First-principles data

Q: What does the RPA on formation and cohesion (on PBE's orbitals) give for tetragonal SnP?
A: The formation energy in the random phase approximation is -0.06 eV per atom and the RPA cohesive energy is 3.29 eV per atom.

Task: estimate the the RPA on formation and cohesion (on PBE's orbitals) result for NaBaIrH6 in F-43m.
Answer: formation energy in the random phase approximation -0.54 eV per atom and RPA cohesive energy 3.18 eV per atom